compound & symmetry & system & method & electron deformation potential [eV] \\
\hline
InGaTeSe & R3m & temperature: 300, bands: hse06, carriers: electrons, doping: 19 & strained cells' levels (r2SCAN, without spin-orbit coupling) & 2.5 \\
cubic Ga$_{4}$As$_{3}$P & P$\bar{4}$3m & - & strained cells' levels (r2SCAN, without spin-orbit coupling) & 8.9 \\
orthorhombic In$_{4}$Te$_{2}$S & Pnnm & temperature: 300, bands: hse06, carriers: electrons, doping: 19 & strained cells' levels (r2SCAN, without spin-orbit coupling) & 1.8 \\
monoclinic Hg$_{2}$Ni$_{3}$O$_{8}$ & C2/m & temperature: 900, bands: hse06, carriers: electrons, doping: 19 & strained cells' levels (r2SCAN, without spin-orbit coupling) & 2.8 \\
monoclinic RbInSb$_{4}$ & C2 & temperature: 600, bands: hse06, carriers: electrons, doping: 19 & strained cells' levels (r2SCAN, without spin-orbit coupling) & 1.9 \\
tetragonal AuInSnTe$_{4}$ & I$\bar{4}$ & temperature: 900, bands: hse06, carriers: electrons, doping: 19 & strained cells' levels (r2SCAN, without spin-orbit coupling) & 3.4 \\
monoclinic GeSiTe$_{3}$ & C2 & temperature: 600, bands: hse06, carriers: electrons, doping: 19 & strained cells' levels (r2SCAN, without spin-orbit coupling) & 1.1 \\
B1 LaP & - & temperature: 900, bands: hse06, carriers: electrons, doping: 19 & strained cells' levels (r2SCAN, without spin-orbit coupling) & 5.3 \\
monoclinic Rb$_{2}$GaAlSn$_{4}$ & P2$_{1}$ & - & strained cells' levels (r2SCAN, without spin-orbit coupling) & 2.2 \\
rhombohedral Co$_{4}$Sn$_{3}$Ge$_{3}$Te$_{6}$ & R$\bar{3}$ & temperature: 300, bands: hse06, carriers: electrons, doping: 19 & strained cells' levels (r2SCAN, without spin-orbit coupling) & 2.2 \\
monoclinic Na$_{2}$In$_{2}$Bi$_{2}$Sb$_{5}$As & P2$_{1}$/m & temperature: 600, bands: hse06, carriers: electrons, doping: 19 & strained cells' levels (r2SCAN, without spin-orbit coupling) & 3.2 \\
rhombohedral Sb$_{2}$TeSe$_{2}$ & R3m & temperature: 600, bands: hse06, carriers: electrons, doping: 19 & strained cells' levels (r2SCAN, without spin-orbit coupling) & 4.3 \\
orthorhombic Sr$_{5}$Al$_{2}$Sb$_{6}$ & Pbam & temperature: 300, bands: hse06, carriers: electrons, doping: 19 & strained cells' levels (r2SCAN, without spin-orbit coupling) & 1.8 \\
orthorhombic TlCuHfS$_{3}$ & Cmcm & temperature: 900, bands: hse06, carriers: electrons, doping: 19 & strained cells' levels (r2SCAN, without spin-orbit coupling) & 1.5 \\
Li5SrMgBi3 & R3m & temperature: 600, bands: hse06, carriers: electrons, doping: 19 & strained cells' levels (r2SCAN, without spin-orbit coupling) & 2.3 \\
monoclinic InSbSe & Pm & - & strained cells' levels (r2SCAN, without spin-orbit coupling) & 2.8 \\
tetragonal AgCuMgGeTe$_{4}$ & I$\bar{4}$ & temperature: 900, bands: hse06, carriers: electrons, doping: 19 & strained cells' levels (r2SCAN, without spin-orbit coupling) & 3.0 \\
tetragonal BaSnP$_{2}$ & I$\bar{4}$2d & temperature: 600, bands: hse06, carriers: electrons, doping: 19 & strained cells' levels (r2SCAN, without spin-orbit coupling) & 1.1 \\
monoclinic WMoO$_{6}$ & Pc & temperature: 900, bands: hse06, carriers: electrons, doping: 19 & strained cells' levels (r2SCAN, without spin-orbit coupling) & 3.2 \\
tetragonal Ag$_{2}$ZnO$_{2}$ & P4$_{1}$2$_{1}$2 & temperature: 900, bands: hse06, carriers: electrons, doping: 19 & strained cells' levels (r2SCAN, without spin-orbit coupling) & 3.9 \\
tetragonal GaSbO$_{4}$ & I4$_{1}$md & temperature: 300, bands: hse06, carriers: electrons, doping: 19 & strained cells' levels (r2SCAN, without spin-orbit coupling) & 10.1 \\
alpha-GeTe & - & temperature: 600, bands: hse06, carriers: electrons, doping: 19 & strained cells' levels (r2SCAN, without spin-orbit coupling) & 2.5 \\
stannite Cu$_{2}$CdSiTe$_{4}$ & I$\bar{4}$2m & temperature: 600, bands: hse06, carriers: electrons, doping: 19 & strained cells' levels (r2SCAN, without spin-orbit coupling) & 5.0 \\
ZnSb2 & P41212 & temperature: 900, bands: hse06, carriers: electrons, doping: 19 & strained cells' levels (r2SCAN, without spin-orbit coupling) & 1.6 \\
trigonal CsNaSn$_{2}$Sb$_{2}$ & P3m1 & temperature: 600, bands: hse06, carriers: electrons, doping: 19 & strained cells' levels (r2SCAN, without spin-orbit coupling) & 1.8 \\
zinc-blende AlSb & - & temperature: 600, bands: hse06, carriers: electrons, doping: 19 & strained cells' levels (r2SCAN, without spin-orbit coupling) & 2.3 \\
tetragonal Sr$_{4}$Bi$_{2}$Te & I$\bar{4}$2d & temperature: 600, bands: hse06, carriers: electrons, doping: 19 & strained cells' levels (r2SCAN, without spin-orbit coupling) & 2.1 \\
sulvanite-type Cu$_{3}$VTe$_{4}$ & - & temperature: 900, bands: hse06, carriers: electrons, doping: 19 & strained cells' levels (r2SCAN, without spin-orbit coupling) & 1.3 \\
cubic Rb$_{4}$HgGa$_{12}$Sb$_{6}$P$_{4}$ & I$\bar{4}$3m & temperature: 900, bands: hse06, carriers: electrons, doping: 19 & strained cells' levels (r2SCAN, without spin-orbit coupling) & 2.2 \\
trigonal KNaSn$_{2}$Sb$_{2}$ & P3m1 & temperature: 300, bands: hse06, carriers: electrons, doping: 19 & strained cells' levels (r2SCAN, without spin-orbit coupling) & 1.6 \\
monoclinic HgSe$_{3}$ & C2 & temperature: 600, bands: hse06, carriers: electrons, doping: 19 & strained cells' levels (r2SCAN, without spin-orbit coupling) & 1.0 \\
trigonal Ge$_{2}$Si$_{2}$IBr & P3m1 & temperature: 300, bands: hse06, carriers: electrons, doping: 19 & strained cells' levels (r2SCAN, without spin-orbit coupling) & 7.1 \\